DFT results

Task: estimate the DFT-PBEsol result for V2IrTe6 in C2/m.
Answer: net magnetic moment μ 0.33 Bohr magnetons per atom

Q: What does DFT-r2SCAN give for KRbCoF$_{6}$ in F$\bar{4}$3m?
A: The net magnetic moment μ is 0.56 Bohr magnetons per atom.

Task: estimate the r2SCAN+SOC result for the (110) face of holmium phosphate in I4$_{1}$/amd (4.9 Å film).
Answer: net magnetic moment μ 0.66 Bohr magnetons per atom

Task: estimate the DFT (LDA) result for MnCuGa in P63/mmc.
Answer: net magnetic moment μ 0.94 Bohr magnetons per atom